Computed values

Q: What does a dielectric-dependent hybrid with spin–orbit coupling give for the junction between β-Al0.75In0.5Ga0.75O3 and β-(In0.125Ga0.875)2O3 on β-Al0.5Ga1.5O3(010)?
A: The electron barrier from the first layer into the second is -0.149 eV, the calculated first layer's gap is 4.937 eV and the calculated second layer's gap is 4.894 eV.

Task: estimate the HSE06 with spin–orbit coupling result for Cd0.875Mg0.125S0.125Te0.875/CdTe on CdTe(001).
Answer: electron barrier from the first layer into the second 0.076 eV, hole barrier from the first layer into the second -0.075 eV, calculated first layer's gap 1.266 eV and calculated second layer's gap 1.266 eV

Task: estimate the a dielectric-dependent hybrid with spin–orbit coupling result for KTaO3/Sr0.5Pb0.5SnO3 on SrSnO3(001) (remark: this method failed a lab check: barrier for electrons).
Answer: electron barrier from the first layer into the second 0.202 eV

Task: estimate the a dielectric-dependent hybrid with spin–orbit coupling result for the junction between BaHf0.25Ti0.75O3 and barium stannate on BaSnO3(001) (remark: this method failed a lab check: barrier for electrons).
Answer: electron barrier from the first layer into the second -0.924 eV

Task: estimate the HSE06 with spin–orbit coupling result for the junction between InAsP (P fraction 0.6875) and InAlAs (In fraction 0.9375) on In0.6875Al0.3125As(001).
Answer: electron barrier from the first layer into the second -0.235 eV, hole barrier from the first layer into the second -0.307 eV, calculated first layer's gap 0.997 eV and calculated second layer's gap 0.455 eV

Task: estimate the HSE06 with spin–orbit coupling result for AlAs0.25P0.3125Sb0.4375/InP on InP(110).
Answer: electron barrier from the first layer into the second -0.481 eV, hole barrier from the first layer into the second 0.380 eV, calculated first layer's gap 1.486 eV and calculated second layer's gap 1.384 eV

Task: estimate the HSE06 with spin–orbit coupling result for the junction between cadmium telluride and ZnCdTe (Zn fraction 0.1875) on CdTe(001).
Answer: electron barrier from the first layer into the second 0.050 eV, hole barrier from the first layer into the second -0.032 eV, calculated first layer's gap 1.266 eV and calculated second layer's gap 1.285 eV

Q: What does HSE06 with spin–orbit coupling give for the junction between HgZnTe (Hg fraction 0.375) and MgSeTe (Te fraction 0.5625) on MgS0.25Te0.75(001)?
A: The electron barrier from the first layer into the second is 0.781 eV, the hole barrier from the first layer into the second is 1.101 eV, the calculated first layer's gap is 0.973 eV and the calculated second layer's gap is 2.856 eV.

Task: estimate the HSE06 with spin–orbit coupling result for the junction between HgCdS (Hg fraction 0.125) and HgCdS (Hg fraction 0.6875) on InP(001).
Answer: electron barrier from the first layer into the second -0.628 eV, hole barrier from the first layer into the second -0.394 eV, calculated first layer's gap 1.835 eV and calculated second layer's gap 0.813 eV

Q: What does HSE06 with spin–orbit coupling give for the junction between zinc selenide and ZnMgS (Zn fraction 0.0625) on ZnSe(001)?
A: The electron barrier from the first layer into the second is 0.503 eV, the hole barrier from the first layer into the second is 1.559 eV, the calculated first layer's gap is 2.323 eV and the calculated second layer's gap is 4.385 eV.

Q: What does HSE06 with spin–orbit coupling give for the junction between AlGaAs (Al fraction 0.5625) and GaAsSb (Sb fraction 0.0625) on GaAs0.9375Sb0.0625(001)?
A: The electron barrier from the first layer into the second is -0.406 eV, the hole barrier from the first layer into the second is -0.410 eV, the calculated first layer's gap is 1.924 eV and the calculated second layer's gap is 1.107 eV.

Q: What does HSE06 with spin–orbit coupling give for the junction between InGaAs (In fraction 0.4375) and In0.4375Al0.375Ga0.1875As on GaAs(001)?
A: The electron barrier from the first layer into the second is 0.344 eV, the hole barrier from the first layer into the second is 0.218 eV, the calculated first layer's gap is 0.784 eV and the calculated second layer's gap is 1.347 eV.

Task: estimate the a dielectric-dependent hybrid with spin–orbit coupling result for the junction between strontium zirconate and BaHf0.75Sn0.25O3 on BaHf0.75Sn0.25O3(001) (remark: this method failed a lab check: barrier for electrons).
Answer: electron barrier from the first layer into the second 0.210 eV

Task: estimate the HSE06 with spin–orbit coupling result for In0.375Al0.375Ga0.25As/In0.8125Ga0.1875As0.75P0.25 on InP(110).
Answer: electron barrier from the first layer into the second -0.306 eV, hole barrier from the first layer into the second -0.134 eV, calculated first layer's gap 1.128 eV and calculated second layer's gap 0.688 eV

Q: What does HSE06 with spin–orbit coupling give for the junction between In0.8125Al0.1875As0.4375Sb0.5625 and In0.4375Al0.375Ga0.1875Sb on In0.625Al0.375Sb(001)?
A: The electron barrier from the first layer into the second is 0.547 eV, the hole barrier from the first layer into the second is -0.088 eV, the calculated first layer's gap is 0.188 eV and the calculated second layer's gap is 0.648 eV.

Q: What does HSE06 with spin–orbit coupling give for the junction between AlAsSb (Sb fraction 0.3125) and magnesium selenide on InP(110) (remark: this method failed a lab check: barrier for electrons)?
A: The electron barrier from the first layer into the second is -0.069 eV.